We ran rev-vdW-DF2 on the reaction of adsorbed ZrF4 with adsorbed SiI3 to adsorbed ZrF3 and adsorbed SiFI3 on Si-terminated ZrSi2(021) (axes c < a < b) (remark: further bonds break past the saddle) and found that its dTS(Zr-F), breaking bond is 3.00 Å, its F-Si bond length in the transition state (forming bond) is 2.13 Å, its magnitude of the imaginary vibrational wavenumber at the saddle point, slab kept rigid is 209 cm⁻¹, its net Bader charge on the adsorbate in the activated complex is -1.06 e and its ΔE_ZPE‡ for the forward reaction is -0.03 eV.